Eu2Ga3Ir in P63/mmc, #194 by DFT (r2SCAN) => real part ε_1 of the complex permittivity for 633 nm light 3.5, imaginary part of the dielectric constant at a wavelength of 633 nm 18
Rb2RhBr2Cl4 in I4/mmm by r²SCAN+rVV10 => Rh-4d N(E_F) per eV per Rh atom 2.24, Br-4p N(E_F) per eV per Br atom 0.77, Cl-3p N(E_F) per eV per Cl atom 0.26
AsCsF3I in C2/m, #12 by DFT (r2SCAN) => mean atomic volume 27 Å^3/atom
Mg3Pd2Zn4 in C2/m, #12 by DFT (r2SCAN) => plasma energy 6.10 eV, √⟨v_F²⟩ 9.40 ×10⁵ m/s, product of resistivity and mean free path 13.2 ×10⁻¹⁶ Ω m², minimum plasma frequency 4.54 eV, highest plasma frequency ω_p in any direction 7.33 eV, resistivity–mean free path product along the best axis 9.39 ×10⁻¹⁶ Ω m²